We ran evGW0@PBEsol on a Ge dopant on a Sn site in SnMg$_2$SiP$_4$ (I$\bar{4}$) (1 in every 8 substituted) and found that its calculated largest E$_g$ near the Fermi energy is 2.212 eV and its calculated HOMO-LUMO energy gap ΔE$_{HL}$ is 2.212 eV.
We ran HSE on the (110) surface of MoPt5Cu4 (P4/mmm) (7.8 Å film) and found that its calculated energy gap is 0.00 eV.